DFT-r2SCAN predicts that Mg3Au2Zn (Cmmm) has a shear modulus of 31 GPa and a Young's modulus of 83 GPa. Boltzmann equation in the hybrid HSE06 predicts that AgPbF$_6$ (No. 2) (remark: without scattering by spins) has a ratio of the best direction's lattice thermal conductivity to the worst's at 300 K by the Boltzmann equation in HSE06 of 2.46, a lattice thermal conductivity in its worst direction at 300 K by the Boltzmann equation in HSE06 of 0.80 W/(m K) and a mean lattice thermal conductivity in HSE06 at 300 K of 1.46 W/(m K). MPB, on r²SCAN with the gap of HSE06 gives βII-Li$_3$VO$_4$ a least pitch of two waveguides at 1550 nm of 3054 nm. DFT-r2SCAN predicts that the (01-12) facet of MgZr(BO$_3$)$_2$ (No. 148) has a surface energy of 0.91 J/m². DFT-r2SCAN predicts that Ag2HgSnTe4 (I-42m) has a bulk modulus of 41 GPa. DFT-r2SCAN predicts that Nd3N2 (P-3m1) has an energy of formation of -1.27 eV per atom. DFT-r2SCAN predicts that B6As (R-3m) has a volume of 9.2 Å³ per atom. a calculation of effective masses (r²SCAN on HSE06's structure, without spin-orbit coupling) gives SrNb$_2$Sb$_2$O$_9$ (No. 139) a distance from the electrons' edge to the other spin's of 0.00 eV, an electrons' distance to the next band at their edge of 0.04 eV, a holes' least distance to the next band, among the states near their edge of 0.00 eV, a hole mass in the lightest direction of 2.97 mₑ, a hole mass in the heaviest direction of 14.82 mₑ and a distance from the holes' edge to the other spin's of 0.00 eV. DFT-r2SCAN gives the (11-20) facet of Ca$_4$CdS$_5$ (No. 160) a surface energy of 0.53 J/m². a calculation of effective masses (r²SCAN on HSE06's structure, without spin-orbit coupling) predicts that Ca$_3$MoO$_6$ (No. 148) has a density-of-states mass of the electrons of 4.72 mₑ, a density-of-states mass of the holes of 14.79 mₑ, a mean hole mass of 5.44 mₑ, an electrons' least distance to the next band, among the states near their edge of 0.09 eV, an electron mass in the lightest direction of 2.22 mₑ and an electron mass in the heaviest direction of 2.72 mₑ. DFT-r2SCAN gives Ti$_2$CuIn (No. 139) a density of 6.84 g/cm³, an energy above competing phases of 37 meV/atom, a cohesive energy of 4.10 eV/atom and a states at Fermi level of 0.40 per eV per atom. r²SCAN+rVV10 gives MnInAlS$_4$ (No. 82) a volume of 22.7 Å³ per atom. DFT-r2SCAN gives Ag$_2$HgGeTeS$_3$ (No. 8) an electron-phonon coupling λ with 0.05 holes per atom in r2SCAN of 0.194, a logarithmic mean energy of the phonons that couple with 0.05 holes per atom in r2SCAN of 9.0 meV, a superconducting temperature by anisotropic theory with 0.05 holes per atom in r2SCAN of 0.0 K and a superconducting temperature with 0.05 holes per atom in r2SCAN of 0.0 K. ensemble Monte Carlo (on r²SCAN's valleys corrected by HSE06) gives ordered ZnSe$_{0.2}$S$_{0.8}$ (No. 82) (bands: hse06, direction: fastest, kelvin: 300, field: 100, length: 50) a mean velocity of electrons over their first 50 nm at 100 kV/cm of 2.32 10⁷ cm/s and an electron mobility along the field by Monte Carlo of 550 cm²/(V s). Boltzmann equation in r²SCAN, with Sc's mass set to 164.9 predicts that Ho$_3$ScO$_6$ (No. 148) (temperature: 300, mass of: Sc, mass: 164.9) has a mean lattice thermal conductivity at 300 K by the Boltzmann equation in r2SCAN, with one element's mass changed of 12.27 W/(m K), a lattice thermal conductivity in its best direction at 300 K by the Boltzmann equation in r2SCAN, with one element's mass changed of 12.62 W/(m K), a lattice thermal conductivity in its worst direction at 300 K by the Boltzmann equation in r2SCAN, with one element's mass changed of 11.57 W/(m K), a ratio of the best direction's lattice thermal conductivity to the worst's at 300 K by the Boltzmann equation in r2SCAN, with one element's mass changed of 1.09, a mean lattice thermal conductivity with one isotope of each element at 300 K by the Boltzmann equation in r2SCAN, with one element's mass changed of 12.27 W/(m K) and a mean width of the phonons, as a share of their frequency, at 300 K by the Boltzmann equation in r2SCAN, with one element's mass changed of 1.50 %. Boltzmann equation in r²SCAN, with Sr's mass set to 40.1 predicts that SrLu$_2$O$_4$ (No. 63) (temperature: 300, mass of: Sr, mass: 40.1) has a mean lattice thermal conductivity at 300 K by the Boltzmann equation in r2SCAN, with one element's mass changed of 8.62 W/(m K), a lattice thermal conductivity in its best direction at 300 K by the Boltzmann equation in r2SCAN, with one element's mass changed of 12.85 W/(m K), a lattice thermal conductivity in its worst direction at 300 K by the Boltzmann equation in r2SCAN, with one element's mass changed of 6.24 W/(m K), a ratio of the best direction's lattice thermal conductivity to the worst's at 300 K by the Boltzmann equation in r2SCAN, with one element's mass changed of 2.06, a mean lattice thermal conductivity with one isotope of each element at 300 K by the Boltzmann equation in r2SCAN, with one element's mass changed of 8.63 W/(m K) and a mean width of the phonons, as a share of their frequency, at 300 K by the Boltzmann equation in r2SCAN, with one element's mass changed of 1.91 %.